DFT results

- IrCuZnGa (I-4m2): r2SCAN lattice constant a 3.821 Å, cell length c 7.305 Å, density 12.17 g cm⁻³, ⟨d_NN⟩ 2.643 Å